Simulation summary

LiAlSi (F-43m) by HSEsol → theoretical width of the largest electronic gap close to EF 0.428 eV, theoretical E_gap (HOMO-LUMO) 0.428 eV
Mn2ScYCSi2 (Cm, No. 8) by HSE06 hybrid DFT → theoretical band gap Eg 0.00 eV
PtSnTi2S8 (P3m1, No. 156) by HSE06 hybrid DFT → theoretical width of the largest electronic gap close to EF 0.897 eV, theoretical E_gap (HOMO-LUMO) 0.897 eV
Zn2MgS2Te (Imm2, No. 44) by r2SCAN meta-GGA → harmonic average of the effective mass of holes over crystal directions 0.593 m0
Ca2Cu2AsSb (P-6m2) by HSE12s (remark: doubtful: the average over energy may be far from the value at the Fermi level itself, and can even change the other way) → density of states within about 0.4 eV of the Fermi energy 0.083 states/eV per atom
Sn2NiPd (10-10) (P-3m1, No. 164), 10.4 Å thick film by BEEF-vdW (remark: doubtful: it includes the strain energy of another functional's geometry) → surface energy per unit area 0.94 J/m²
Sn2Nb (Fddd, No. 70) by PET-MAD-S 1.6 (machine-learned potential) → formation enthalpy -0.11 eV atom⁻¹
SnNi2LaP (1 0 0) (P4/nmm, No. 129), 4.3 Å thick film by DFT (PBEsol) → work function Φ 3.93 eV
Bi2Ba4KRbO10 (C2/m, No. 12) by HSE06 hybrid DFT → crystallographic density Dx 6.145 g/cc, mean NN distance 2.329 Å, unit-cell edge length a 7.803 Å, unit cell dimension b 12.11 Å, c-axis lattice parameter 7.803 Å, lattice angle β of the conventional cell 113.5 degrees
lanthanum lutetium oxide (LaLuO3) (P3m1, No. 156), (11-20) surface plane, 7.5 Å thick film by AM05 (remark: doubtful: it includes the strain energy of another functional's geometry) → surface energy per unit area 1.13 J/m²
ReRb2I6 (1 1 1) (Fm-3m, No. 225), 6.5 Å thick film by r2SCAN meta-GGA (remark: not the ground state) → maximum site-projected spin moment 2.348 μ_B
MgZnSe2 (I-42d) by DFT (PBEsol) → bulk modulus K 56 GPa
Al7InPAs7 (Cm, No. 8) by DD-RSH-CAM → theoretical width of the largest electronic gap close to EF 2.148 eV, theoretical E_gap (HOMO-LUMO) 2.148 eV
MnRu3 (Pmmn) by TASK → theoretical band gap Eg 0.00 eV
Li2HfBr6 (P-31m), sheet, 1 layer by HSE06+D3 → valence band maximum below the vacuum level 8.09 eV
ZnCd7Se8 (Cm, No. 8), Cl substitutional on Se (site 1 of 8), site fraction 1/16 by HSE06 hybrid DFT → theoretical width of the largest electronic gap close to EF 1.350 eV, theoretical E_gap (HOMO-LUMO) 0.000 eV
Sr2Ir3AgGe4 (C222), neutral Ir vacancy (4-fold site), 30-atom cell by DFT (PBEsol) → density of states within about 0.4 eV of the Fermi energy 0.565 states/eV per atom
SrLa3Au4 (P4/mmm), neutral Sr-on-La antisite (site 3 of 3), 32-atom cell, from the pure elements by r2SCAN+SOC → energy of formation 0.16 eV
Hf3CaN4 (P63/mmc, No. 194) by r2SCAN meta-GGA → unit-cell edge length a 3.229 Å, c-axis lattice parameter 21.69 Å
Co5Cu2 (P3m1) by DFT (PBEsol) → density of states within about 0.4 eV of the Fermi energy 0.869 states/eV per atom, degree of spin polarisation around EF -49.41 %, maximum site-projected spin moment 1.645 μ_B
body-centered tetragonal niobium dioxide (I41/a, No. 88), neutral Nb vacancy defect (site 2 of 2), 48-atom cell, Nb-rich growth conditions by r2SCAN meta-GGA → energy of formation 3.23 eV
Ga3AlNAs3 (Pmm2), neutral As vacancy (site 2 of 3), 32-atom cell, from the pure elements by HSE06 hybrid DFT (remark: doubtful: it includes the strain energy of another functional's geometry) → energy of formation 2.68 eV
Ga2In3Mg4 (C2/m, No. 12), neutral Mg-on-In antisite (next to 4 In and 8 Mg), supercell of 36 atoms by r2SCAN meta-GGA → average displacement of first-nearest-neighbor atoms away from the defect site -0.018 Å, largest host-atom relaxation distance 0.119 Å
Al2GaN2P (11-20) (P3m1, No. 156), 8.3 Å thick film by DFT (PBEsol) → surface energy per unit area 0.80 J/m²